Computed values

[ωB97M-V//ωB97X-D3(BJ)] reactant complex of the gas-phase protolysis Si(CH3)3(N(CH3)2) + CH3CH2OH → Si(CH3)2(N(CH3)2)(OCH2CH3) + CH4, singlet spin state (remark: not checked against measurements): enthalpy at 298 K relative to the separated reactants = -29.0 kJ/mol
[r²SCAN-D4//ωB97X-D3(BJ)] reaction intermediate of RhCl₃ + BBr₃ → RhBrCl₂ + BBr₂Cl (ligand exchange, gas phase), 2S+1 = 1, both reactant-side and product-side bonds present (remark: not checked against measurements; a ground state's spin is unsure): enthalpy at 298 K relative to the separated reactants = -101.6 kJ/mol
[r²SCAN-D4//ωB97X-D3(BJ)] the reactant complex of the gas-phase oxidative addition Rh(CH2CHCH2)(CO)2 + PH3 → RhH(CH2CHCH2)(PH2)(CO)2, singlet (remark: not checked against measurements): enthalpy at 298 K relative to the separated reactants = -48.7 kJ/mol
[PW6B95-D3(BJ)//ωB97X-D3(BJ)] pre-reaction complex for the gas-phase abstraction reaction Ta(CH₃)₃Cl₂ + CH₃ → Ta(CH₃)₃Cl + CH₃Cl, calculated as a doublet (remark: not checked against measurements; strong spin-orbit coupling is left out): enthalpy at 298 K relative to the separated reactants = -3.1 kJ/mol
[r²SCAN-D4//ωB97X-D3(BJ)] an intermediate of the gas-phase ligand exchange Mo(CH2CHCH2)Cp(CO)2 + GeH4 → MoHCp(CO)2 + GeH3CH2CHCH2, singlet, whose only reacting bonds are the old Mo-C and the new Mo-H (remark: not checked against measurements): enthalpy at 298 K relative to the separated reactants = 89.2 kJ/mol
[PBE0-D3(BJ)//ωB97X-D3(BJ)] intermediate of the gas-phase ligand exchange Sc(Me-amd)Cp2 + AlCl3 → ScCp2Cl + Al(Me-amd)Cl2, singlet, with both the old and the new bonds; Me-amd: N,N'-dimethylacetamidinate (remark: not checked against measurements): enthalpy at 298 K relative to the separated reactants = -179.2 kJ/mol
[PW6B95-D3(BJ)//ωB97X-D3(BJ)] product adduct of the vapor-phase abstraction step TiBr₄ + GeH₃ → TiBr₃ + GeH₃Br, calculated as a doublet (remark: not checked against measurements): enthalpy at 298 K relative to the separated reactants = -111.2 kJ/mol
[r²SCAN-D4//ωB97X-D3(BJ)] reaction intermediate of NbI₅ + Al(CH₃)₂Cl → NbClI₄ + Al(CH₃)₂I (ligand exchange, gas phase), 2S+1 = 1, both reactant-side and product-side bonds present (remark: not checked against measurements): enthalpy at 298 K relative to the separated reactants = -69.0 kJ/mol
[PBE0-D3(BJ)//ωB97X-D3(BJ)] the reactant complex of the gas-phase abstraction AlH(CH3)2 + F → Al(CH3)2 + HF, doublet (remark: not checked against measurements): enthalpy at 298 K relative to the separated reactants = -343.2 kJ/mol
[PW6B95-D3(BJ)//ωB97X-D3(BJ)] the product complex of the gas-phase protolysis Pt(CH2CHCH2)2 + CH3C(O)OH → Pt(CH2CHCH2)(CH3C(O)O) + CH3CHCH2, singlet (remark: not checked against measurements): enthalpy at 298 K relative to the separated reactants = -45.7 kJ/mol
[ωB97M-V//ωB97X-D3(BJ)] the reactant complex of the gas-phase ligand exchange AlH2F + BH3 → AlH3 + BH2F, singlet (remark: not checked against measurements): enthalpy at 298 K relative to the separated reactants = -157.0 kJ/mol
[r²SCAN-D4//ωB97X-D3(BJ)] pre-reactive complex for gas-phase ligand exchange between GaHF₂ and BH₃ to form GaH₂F and BH₂F, singlet spin state (remark: not checked against measurements): enthalpy at 298 K relative to the separated reactants = -118.9 kJ/mol